DFT results

According to DFT-r2SCAN, Rh₂Cu₃Zn₃ (#47) has a free-carrier plasma frequency of 5.3 eV, a root-mean-square Fermi velocity of 0.72 ×10⁶ m/s, a D(EF) including both spins of 0.26 per eV per atom, an EPC constant λ of 0.17, a λtr of 0.19 and a λtr-weighted median phonon energy of 15 meV.

According to DFT-r2SCAN, YPd5Al2 (I4/mmm) has a free-carrier plasma frequency of 4.1 eV, a root-mean-square Fermi velocity of 0.66 ×10⁶ m/s, a ħω_ln of 16 meV, a λ-weighted rms phonon frequency √⟨ω²⟩ of 22 meV, an EPC constant λ × second moment of the phonon energy ⟨ω²⟩ of 62 meV² and a λ-weighted median phonon energy of 15 meV.

According to DFT-r2SCAN, hexagonal close-packed Mg has a free-carrier plasma frequency of 7.4 eV, a root-mean-square Fermi velocity of 1.12 ×10⁶ m/s, a D(EF) including both spins of 0.38 per eV per atom, an EPC constant λ of 0.23, a λtr of 0.20 and a λtr-weighted median phonon energy of 23 meV. In the lab, Mg (P63/mmc) shows an electron–phonon coupling constant of 0.35 (empirical, from tunnelling, Tc and specific heat).

According to DFT-r2SCAN, Y₂NiRu₃ (#166) has a free-carrier plasma frequency of 3.4 eV, a root-mean-square Fermi velocity of 0.42 ×10⁶ m/s, a ħω_ln of 15 meV, a λ-weighted rms phonon frequency √⟨ω²⟩ of 16 meV, an EPC constant λ × second moment of the phonon energy ⟨ω²⟩ of 130 meV² and a λ-weighted median phonon energy of 15 meV.

At the DFT-r2SCAN level, BaZn₃ (#59) shows a free-carrier plasma frequency of 4.4 eV, a root-mean-square Fermi velocity of 0.54 ×10⁶ m/s, a ħω_ln of 8.6 meV, a λ-weighted rms phonon frequency √⟨ω²⟩ of 11 meV, an EPC constant λ × second moment of the phonon energy ⟨ω²⟩ of 84 meV² and a λ-weighted median phonon energy of 8.4 meV.

At the DFT-r2SCAN level, Zr₅CuBi₃ (#193) shows a free-carrier plasma frequency of 2.8 eV, a root-mean-square Fermi velocity of 0.38 ×10⁶ m/s, a ħω_ln of 13 meV, a λ-weighted rms phonon frequency √⟨ω²⟩ of 16 meV, an EPC constant λ × second moment of the phonon energy ⟨ω²⟩ of 80 meV² and a λ-weighted median phonon energy of 14 meV.

According to PBEsol+SOC, NbPt₂ (#71) has a free-carrier plasma frequency of 5.9 eV, a root-mean-square Fermi velocity of 0.63 ×10⁶ m/s, a D(EF) including both spins of 0.53 per eV per atom, an EPC constant λ of 0.40, a λtr of 0.43 and a λtr-weighted median phonon energy of 17 meV.

According to PBEsol+SOC, ordered W₀.₇₅Mo₀.₂₅ (#10) has a free-carrier plasma frequency of 7.2 eV, a root-mean-square Fermi velocity of 0.84 ×10⁶ m/s, a ħω_ln of 20 meV, a λ-weighted rms phonon frequency √⟨ω²⟩ of 22 meV, an EPC constant λ × second moment of the phonon energy ⟨ω²⟩ of 140 meV² and a λ-weighted median phonon energy of 20 meV.

At the DFT-r2SCAN level, BaPd₃Zn₂ (#191) shows a free-carrier plasma frequency of 4.9 eV, a root-mean-square Fermi velocity of 0.78 ×10⁶ m/s, a D(EF) including both spins of 0.29 per eV per atom, an EPC constant λ of 0.22, a λtr of 0.21 and a λtr-weighted median phonon energy of 11 meV.

At the PBEsol+SOC level, YPt5Sb (P4/mmm) shows a free-carrier plasma frequency of 2.3 eV, a root-mean-square Fermi velocity of 0.56 ×10⁶ m/s, a ħω_ln of 9.5 meV, a λ-weighted rms phonon frequency √⟨ω²⟩ of 12 meV, an EPC constant λ × second moment of the phonon energy ⟨ω²⟩ of 14 meV² and a λ-weighted median phonon energy of 10 meV.

At the DFT-r2SCAN level, Hf3Si2 (P4/mbm) shows a plasma energy ħω_p along a of 3.3 eV and a plasma energy along the c axis of 4.0 eV.

At the DFT-r2SCAN level, Ti2Ge3Si (C2221) shows a free-carrier plasma frequency of 5.0 eV, a root-mean-square Fermi velocity of 0.66 ×10⁶ m/s, a ħω_ln of 22 meV, a λ-weighted rms phonon frequency √⟨ω²⟩ of 26 meV, an EPC constant λ × second moment of the phonon energy ⟨ω²⟩ of 200 meV² and a λ-weighted median phonon energy of 24 meV.